Calculated properties

Al3NPAs (space group P3m1); GGA-PBEsol; lowest optical phonon at the zone centre (negative if imaginary) 74.57 cm⁻¹
rock-salt gallium monotelluride, -2% strain applied along the [111] axis; GGA-PBEsol; density of states within about 0.2 eV of the Fermi level 0.389 states/eV per atom; mean Fermi velocity 11.65 10⁵ m/s; energy relative to the unstrained cell 1.245 meV/atom; uniaxial stress, positive in tension -0.925 GPa